Calculated properties

When ScZrInGa (P4mm) is calculated with DFT-PBEsol, the volume per atom is 20 Å³ per atom. When Mg6PtAg2 (P-3m1) is calculated with PET-OMat-S (machine-learned potential), the volume per atom is 19 Å³ per atom. When Gd3Pd3CdSn2 (Amm2) is calculated with DFT-PBEsol, the volume per atom is 21 Å³ per atom. We ran PET-MAD-S 1.6 (machine-learned potential) on VWMoPd (I4mm) and found that its volume per atom is 15 Å³ per atom.